r2SCAN + transition-state theory with r2SCAN vibrations predicts that TiAl2 [Cmmm, No. 65] (Ti content 0.2 at.% above stoichiometry, b axis longer than a) (remark: this method missed its lab check on diffusion in compounds; uses lower magnetic states in which it wasn't relaxed; a lower path may exist) has an Arrhenius activation energy of the a-axis net-transport diffusion coefficient (not the tracer one) of Ti at 300 °C of 2.58 eV, a log₁₀(D_a / cm² s⁻¹) for net Ti transport at 100 °C (non-tracer) of -39.1, a log₁₀(D_a / cm² s⁻¹) for net Ti transport at 300 °C (non-tracer) of -26.9, a log₁₀(D_a / cm² s⁻¹) for net Ti transport at 400 °C (non-tracer) of -23.6, an a-axis diffusion prefactor D_0 for net transport of titanium, not tracer of 5e-05 cm²/s and a ΔV* for Ti diffusion ∥ a (net transport, not tracer) of 0.85 atomic volumes. PBEsol + transition-state theory with r2SCAN vibrations gives TiSi [Pnma] (stoichiometric crystal) (remark: the same calculation in r2SCAN missed its lab check on diffusion in compounds; leaves out a mechanism that could be faster; a lower path may exist) an Arrhenius activation energy of the a-axis net-transport diffusion coefficient (not the tracer one) of Ti at 300 °C of 5.73 eV, a log₁₀(D_a / cm² s⁻¹) for net Ti transport at 100 °C (non-tracer) of -76.1, a log₁₀(D_a / cm² s⁻¹) for net Ti transport at 300 °C (non-tracer) of -49.1 and a log₁₀(D_a / cm² s⁻¹) for net Ti transport at 400 °C (non-tracer) of -41.6. RPBE + transition-state theory with r2SCAN vibrations gives TiSi2 [Cmcm] (0.2 at.% excess Ti) (remark: the same calculation in r2SCAN missed its lab check on diffusion in compounds; leaves out a mechanism that could be faster; a lower path may exist) a -d ln D/d(1/k_BT) at 300 °C, D being the net-transport (not tracer) diffusivity of Ti along b of 5.38 eV, a log10 of the mass-transport (non-tracer) diffusion coefficient of Ti along the b axis in cm²/s at 100 °C of -68.3, a log10 of the mass-transport (non-tracer) diffusion coefficient of Ti along the b axis in cm²/s at 300 °C of -43.1 and a log10 of the mass-transport (non-tracer) diffusion coefficient of Ti along the b axis in cm²/s at 400 °C of -36.1. PBEsol + transition-state theory with r2SCAN vibrations predicts that Al3Ti [I4/mmm] (stoichiometric crystal, D022 structure) (remark: the same calculation in r2SCAN missed its lab check on diffusion in compounds; a lower path may exist) has an E_a of Ti net-transport diffusivity (not tracer) at 300 °C, ∥ c of 5.11 eV, a log10 of the mass-transport (non-tracer) diffusion coefficient of Ti along the c axis in cm²/s at 100 °C of -67.5, a log10 of the mass-transport (non-tracer) diffusion coefficient of Ti along the c axis in cm²/s at 300 °C of -43.5 and a log10 of the mass-transport (non-tracer) diffusion coefficient of Ti along the c axis in cm²/s at 400 °C of -36.8. RPBE + transition-state theory with r2SCAN vibrations gives Ti5Si3 [P63/mcm, No. 193] (0.2 at.% Si-rich) (remark: the same calculation in r2SCAN missed its lab check on diffusion in compounds; a lower path may exist) an E_a of Ti net-transport diffusivity (not tracer) at 300 °C, ∥ c of 3.13 eV, a log10 of the mass-transport (non-tracer) diffusion coefficient of Ti along the c axis in cm²/s at 100 °C of -44.4, a log10 of the mass-transport (non-tracer) diffusion coefficient of Ti along the c axis in cm²/s at 300 °C of -29.6 and a log10 of the mass-transport (non-tracer) diffusion coefficient of Ti along the c axis in cm²/s at 400 °C of -25.5.